Task: estimate the HISS result for C on Si's site near the interface of nitrided SiO2 on the polar faces of 4H-SiC (5.8 Å into the 4H-SiC from interface 1, the Si face, (0001), of 4H-SiC against nitrided SiO2, at a site bonded to 4 C) (remark: one site in one model; the same calculation in HSE06 missed its lab check).
Answer: defect level (+1/0) above E_V of 4H-SiC 0.23 eV

Task: estimate the PBE0-D3(BJ)/SMD//B3LYP-D4 with no outer waters result for the aqueous conversion of [Y(OH)3(H2O)4] (capped octahedral, singlet) to [Y(OH)3(H2O)3] (octahedral, singlet) (balancing H2O in the liquid state) (remark: not checked against measurements).
Answer: ΔG° at 25 °C -19.6 kJ/mol

Q: What does r2SCAN+rVV10 give for NF3 adsorbed on hydroxylated α-cristobalite SiO2(101) with 4.9 single Si–OH groups per nm² (molecular adsorption, coverage 0.61 nm⁻²)?
A: The surface distortion energy is 0.00 eV, the deformation energy of the adsorbate is 0.00 eV, the interaction energy of the deformed adsorbate and surface is -0.25 eV, the non-local van der Waals contribution to the adsorption energy is -0.16 eV, the change in zero-point energy upon adsorption is 0.01 eV and the ω_max of the adsorbate (harmonic) is 1042 cm-1.

Task: estimate the rev-vdW-DF2 with HSE06 band edges result for S incorporated on the O sublattice (SO) in rhombohedral yttrium oxide fluoride in R-3m (each chemical potential set to the energy per atom of the pure element) (remark: not checked against measurements).
Answer: formation energy with the Fermi level at midgap 4.72 eV and stable charge state q at midgap E_F 0.00 e

Q: What does HSE06 (partly with r2SCAN force constants) + T-matrix and Boltzmann transport give for F incorporated on the O sublattice (FO) in monoclinic hafnium(IV) oxide (1×10²⁰ defects per cm³ on 3-coordinated O sites, each of charge +1, excluding phonon scattering by free carriers) (remark: the same calculation in r2SCAN missed its lab check on dopants that give free carriers; the defect's scattering is probably a little low; the host's anharmonic force constants fit less well than usual)?
A: The average defect scattering rate of 1.5 THz phonons from the force-constant difference alone is 0.37 ns⁻¹, the average defect scattering rate of 2 THz phonons from the force-constant difference alone is 1.3 ns⁻¹, the average defect scattering rate of 3 THz phonons from the force-constant difference alone is 7.8 ns⁻¹, the average defect scattering rate of 4 THz phonons from the force-constant difference alone is 19 ns⁻¹, the average defect scattering rate of 6 THz phonons from the force-constant difference alone is 30 ns⁻¹ and the average defect scattering rate of 8 THz phonons from the force-constant difference alone is 47 ns⁻¹.

Task: estimate the r2SCAN-D4/SMD//B3LYP-D4 result for Si–N bond cleavage by aqueous HF2⁻ in the silicon nitride cluster model SiF3-NHSi(OH)3 (extra explicit waters: 3, etchant: 1 M, mechanism: associative) (remark: this method missed its lab check; the change with temperature is unreliable; ωB97M-V's Si-N barriers are far below those from measured etch rates).
Answer: log10 k (Eyring, per bond, k in s⁻¹, 80 °C, 1 M etchant) 9.3

Q: What does B2GP-PLYP-D3(BJ)//ωB97X-D3(BJ) give for the gas-phase dissociation InMe(OH) → In(OH) + CH3 (remark: not checked against measurements)?
A: The 0 K bond dissociation energy is 0.55 eV.

Task: estimate the B2GP-PLYP-D3(BJ)//ωB97X-D3(BJ) result for gaseous TaO(OH)3 (name: trihydroxooxotantalum) (remark: not checked against measurements; the ion is at best metastable).
Answer: adiabatic electron affinity EA_ad -0.32 eV and anion VDE 1.09 eV